First-principles data

compound & space group & case & functional & remark & result \\
\hline
Al$_4$Se$_3$S & P3m1 & Cd$_\text{Al}$ defect (site 2 of 4), 1-in-16 doping, with +3% equibiaxial strain parallel to (0001) & PBE+D3(BJ) & doubtful: the moment doesn't fit the electron count, so bands are partly filled on this k-mesh & net spin magnetisation per cell 0.564 Bohr magnetons; largest local spin magnetic moment μ$_{spin}$ 0.048 Bohr magnetons \\
InAl3O6 & R3 & Zr substituting for Al (site 1 of 3), 1 in 12 & r2SCAN & doubtful & net spin magnetisation per cell 0.253 Bohr magnetons; largest local spin magnetic moment μ$_{spin}$ 0.025 Bohr magnetons \\
YScTa$_2$O$_8$ & P2 & Sc$_\text{Ta}^{×}$ defect (site 2 of 2), simulation box of 24 atoms & PBEsol & - & net spin magnetisation per cell 2 Bohr magnetons; largest local spin magnetic moment μ$_{spin}$ 0.368 Bohr magnetons \\
Pb3GeSi3C5 & P3m1 & Bi substituting for Pb (site 1 of 3), 1 in 9 & PBE+D3(BJ) & doubtful & net spin magnetisation per cell 0.001 Bohr magnetons; largest local spin magnetic moment μ$_{spin}$ 0.000 Bohr magnetons \\
β-TiCl$_3$ & - & V$_\text{Ti}^{×}$ defect, simulation box of 24 atoms & PBE+D3(BJ) & - & net spin magnetisation per cell 0.000 Bohr magnetons; largest local spin magnetic moment μ$_{spin}$ 0.000 Bohr magnetons \\
GaSb & - & Sn$_\text{Sb}$ defect, site fraction 1/16 & r2SCAN & doubtful & net spin magnetisation per cell 0.000 Bohr magnetons; largest local spin magnetic moment μ$_{spin}$ 0.000 Bohr magnetons \\
Ge$_4$SSe$_3$ & Pm & Al$_\text{Ge}$ defect (site 1 of 4), doped with 12.5% aluminum & LDA & doubtful: the moment doesn't fit the electron count, so bands are partly filled on this k-mesh & net spin magnetisation per cell 0.883 Bohr magnetons; largest local spin magnetic moment μ$_{spin}$ 0.147 Bohr magnetons \\
ZrSnS$_3$Se & P3m1 & P$_\text{S}$ defect (site 2 of 3), site fraction 1/12 & r2SCAN+D3(BJ) & doubtful & net spin magnetisation per cell 0.132 Bohr magnetons; largest local spin magnetic moment μ$_{spin}$ 0.022 Bohr magnetons \\
Ba2ZnWO6 & Fm-3m & neutral Ba vacancy, 40-atom cell & r2SCAN & - & net spin magnetisation per cell 2.001 Bohr magnetons; largest local spin magnetic moment μ$_{spin}$ 0.107 Bohr magnetons \\
SbNi2AlO6 & R3 & Sn substituting for Al, 1 in 4 & LDA & doubtful & net spin magnetisation per cell 0.236 Bohr magnetons; largest local spin magnetic moment μ$_{spin}$ 1.406 Bohr magnetons \\
Hg3Zn5S8 & P3m1 & Tl substituting for Hg (site 3 of 3), 1 in 9 & LDA & doubtful: the moment doesn't fit the electron count, so bands are partly filled on this k-mesh & net spin magnetisation per cell 0.875 Bohr magnetons; largest local spin magnetic moment μ$_{spin}$ 0.126 Bohr magnetons \\
SnSi$_2$O$_6$ & C2 & Ga$_\text{Sn}$ defect, site fraction 1/4 & PBE & - & net spin magnetisation per cell 1 Bohr magnetons; largest local spin magnetic moment μ$_{spin}$ 0.132 Bohr magnetons \\
Ge7Si3 & R3m & Mn substituting for Si (site 2 of 3), 11.1% Mn & LDA & doubtful: the moment doesn't fit the electron count, so bands are partly filled on this k-mesh & net spin magnetisation per cell 3.447 Bohr magnetons; largest local spin magnetic moment μ$_{spin}$ 3.768 Bohr magnetons \\
wurtzite CdSe & - & V$_\text{Cd}^{×}$ defect, simulation box of 36 atoms & PBEsol & doubtful & net spin magnetisation per cell 0.491 Bohr magnetons; largest local spin magnetic moment μ$_{spin}$ 0.055 Bohr magnetons \\
A-Gd$_2$O$_3$ & - & H$_\text{i}^{×}$ defect, simulation box of 30 atoms & PBEsol & - & net spin magnetisation per cell 83 Bohr magnetons; largest local spin magnetic moment μ$_{spin}$ 6.722 Bohr magnetons \\
Pb$_2$HfTiO$_6$ & I4mm & Bi$_\text{Pb}$ defect, doped with 12.5% bismuth & optB86b-vdW & doubtful: the moment doesn't fit the electron count, so bands are partly filled on this k-mesh & net spin magnetisation per cell 0.703 Bohr magnetons; largest local spin magnetic moment μ$_{spin}$ 0.269 Bohr magnetons \\
Pb2HfZrO6 & R3m & neutral H interstitial, 30-atom cell & PBEsol & - & net spin magnetisation per cell 1 Bohr magnetons \\
Cd$_6$S$_5$Se & P3m1 & Ag$_\text{Cd}$ defect (site 3 of 6), doped with 4.17% silver & PBEsol+D3 & doubtful: the moment doesn't fit the electron count, so bands are partly filled on this k-mesh & net spin magnetisation per cell 0.547 Bohr magnetons; largest local spin magnetic moment μ$_{spin}$ 0.085 Bohr magnetons \\
Pb$_2$ZrGeO$_6$ & I4mm & N$_\text{O}$ defect (site 3 of 3), doped with 16.7% nitrogen & mBJ & - & net spin magnetisation per cell 1 Bohr magnetons; largest local spin magnetic moment μ$_{spin}$ 0.705 Bohr magnetons \\
MgHfTa$_2$O$_8$ & P2 & H$_\text{i}^{×}$ defect, simulation box of 24 atoms & PBEsol & doubtful & net spin magnetisation per cell 0.000 Bohr magnetons; largest local spin magnetic moment μ$_{spin}$ 0.000 Bohr magnetons \\
α-Si$_3$N$_4$ & - & S$_\text{N}$ defect (site 4 of 4), site fraction 1/16 & r2SCAN & - & net spin magnetisation per cell 0.999 Bohr magnetons; largest local spin magnetic moment μ$_{spin}$ 0.051 Bohr magnetons \\
HfZrS$_2$Se$_2$ & P3m1 & N$_\text{S}$ defect (next to 3 Zr), site fraction 1/8 & PBE+D3(BJ) & doubtful & net spin magnetisation per cell 0.101 Bohr magnetons; largest local spin magnetic moment μ$_{spin}$ 0.014 Bohr magnetons \\
HfZrTi2Se8 & Pmm2 & In substituting for Ti (site 1 of 2), 1 in 4 & r2SCAN & doubtful & net spin magnetisation per cell 0.109 Bohr magnetons; largest local spin magnetic moment μ$_{spin}$ 0.025 Bohr magnetons \\
GaAlN2 & Cm & neutral Ga vacancy (site 3 of 3), 36-atom cell & PBE+D3 & - & net spin magnetisation per cell 3 Bohr magnetons; largest local spin magnetic moment μ$_{spin}$ 0.634 Bohr magnetons \\
Ta$_2$O$_5$ & Cmmm & N$_\text{O}$ defect (site 1 of 3), doped with 10% nitrogen & WC & - & net spin magnetisation per cell 1 Bohr magnetons; largest local spin magnetic moment μ$_{spin}$ 0.578 Bohr magnetons \\
AsSbSTe2 & - & neutral S-on-As antisite in a sheet, under +1.5% of biaxial strain in its plane, 35-atom cell & PBE & doubtful & net spin magnetisation per cell 0.333 Bohr magnetons; largest local spin magnetic moment μ$_{spin}$ 0.061 Bohr magnetons \\
Cd$_4$Hg$_2$S$_3$Se$_3$ & P3m1 & Ga$_\text{Hg}$ defect (next to 4 S), doped with 25% gallium & PBEsol+D3(BJ) & doubtful & net spin magnetisation per cell 0.200 Bohr magnetons; largest local spin magnetic moment μ$_{spin}$ 0.051 Bohr magnetons \\
rhombohedral Al$_4$C$_3$ & R-3m & V$_\text{C}^{×}$ defect (6-fold site), 28-atom supercell at -1.5% (0001) epitaxial strain & HSE06 & doubtful & net spin magnetisation per cell 0.250 Bohr magnetons; largest local spin magnetic moment μ$_{spin}$ 0.005 Bohr magnetons \\
bromellite (BeO) & - & V$_\text{Be}^{×}$ defect, simulation box of 36 atoms & PBEsol & - & net spin magnetisation per cell 2 Bohr magnetons; largest local spin magnetic moment μ$_{spin}$ 0.318 Bohr magnetons \\
MgZnO$_2$ & Pmn2$_1$ & Ag$_\text{Zn}$ defect, site fraction 1/8 & r2SCAN & - & net spin magnetisation per cell 1 Bohr magnetons; largest local spin magnetic moment μ$_{spin}$ 0.319 Bohr magnetons \\
GaAl$_2$N$_3$ & P3m1 & Zn$_\text{Al}$ defect (site 3 of 4), site fraction 1/16 & PBEsol & doubtful: the moment doesn't fit the electron count, so bands are partly filled on this k-mesh & net spin magnetisation per cell 0.653 Bohr magnetons; largest local spin magnetic moment μ$_{spin}$ 0.115 Bohr magnetons \\
KFeS$_2$ & C2/c & Se$_\text{S}$ defect, site fraction 1/16 & PBE0 & doubtful & net spin magnetisation per cell 0.000 Bohr magnetons \\